Computed values

We ran HSE06 hybrid DFT on a (001)-oriented surface of C₂₀H₁₂FeN₈Pd (No. 2) (terminated by C₂N₂ over FePd, from the bulk band edges) and found that its electron affinity is 3.64 eV.
When a (010)-oriented surface of GdBa₂Cl₇ (No. 14) (terminated by Cl over Gd, from the bulk band edges) is calculated with HSE06 hybrid DFT, the electron affinity is 2.20 eV.
When a (110)-oriented surface of weberite-type TaLa₃O₇ (No. 63) (terminated by half a layer of O over 3 O, from the bulk band edges) is calculated with r2SCAN meta-GGA, the electron affinity is 2.44 eV.
When the (11-1) surface of Rb4Fe2O5 (C2/c) (ending in RbO over Rb, from the bulk band edges) is calculated with r²SCAN+U, the electron affinity is 0.23 eV.
When a (001)-oriented surface of copper(I) vanadate (Cu₃VO₄) (No. 121) (terminated by half a layer of Cu over 2 O, from the bulk band edges) is calculated with r2SCAN meta-GGA, the electron affinity is 3.92 eV.
When the (101) surface of PbZr3O7 (P21/m) (ending in O over PbZr, from the bulk band edges) is calculated with r2SCAN meta-GGA, the electron affinity is 2.21 eV.
We ran HSE06 hybrid DFT on a (012)-oriented surface of C₉H₁₀AgNO₂ (No. 4) (terminated by H (out of CNH₃) over CH₂ (out of Ag₂C₃H₂), half a layer of C, 2 C, CH₃ (out of CH₄), CH, 2 H (out of CH₂), O, 2 H, CNH₂ (out of CNH₃) and CH, from the bulk band edges) and found that its electron affinity is 1.30 eV.
We ran r²SCAN+rVV10 on a (11-20)-oriented surface of Sn₃GeTe₄ (No. 160) (terminated by half a layer of Sn₂Te₂ over SnGeTe₂, from the bulk band edges) and found that its electron affinity is 3.86 eV.
We ran r2SCAN meta-GGA on the (101) surface of CuInSeS (I212121) (ending in S over In, from the bulk band edges) and found that its electron affinity is 5.13 eV.
We ran r2SCAN meta-GGA on a (110)-oriented surface of VCdNaO₄ (No. 63) (terminated by half a layer of Cd over O, from the bulk band edges) and found that its electron affinity is 2.91 eV.
We ran HSE06 hybrid DFT on the (10-1) surface of MoO3 (Pc) (ending in half a plane of O over 2 O and Mo2O, from the bulk band edges) and found that its electron affinity is 6.41 eV. Experiment gives MoO3 (Pnma) an electron affinity of 6.4 eV.
When a (001)-oriented surface of ZnCu₂SiSeS₃ (No. 8) (terminated by half a layer of Cu over 2 S, from the bulk band edges) is calculated with r2SCAN meta-GGA, the electron affinity is 3.43 eV.